DFT results

| Formula | System | Functional | Remark | C_Q(¹⁷O) [MHz] | η (EFG) |
|---|---|---|---|---|---|
| amorphous InGaZnO4 of low density (5.53 g/cm³) | O atom (bonded to 2 In and 1 Zn; 2.86 Å from the defect) at an O vacancy (charge +2; the missing O was bonded to 3 In and 1 Ga; nearest metals Ga at 2.1 Å, In at 2.4 Å, In at 2.4 Å, In at 2.6 Å and In at 3.1 Å) | DFT (r2SCAN) | such values missed their lab check; a learned potential made the glass | 6.56 | 0.34 |